Simulation summary

Si on C's site near the interface of nitrided SiO2 on the polar faces of 4H-SiC, 3.1 Å into the 4H-SiC from interface 2, the C face, (000-1), of 4H-SiC against nitrided SiO2, at a site bonded to 4 Si by HISS (remark: one site in one model; includes a wider rearrangement of the stack; not converged with the cell's size; a broken-symmetry spin state; the same calculation in HSE06 missed its lab check) → U_eff = E(q+1) + E(q−1) − 2E(q) at q = +3 0.11 eV, U_eff = E(q+1) + E(q−1) − 2E(q) at q = +2 -0.27 eV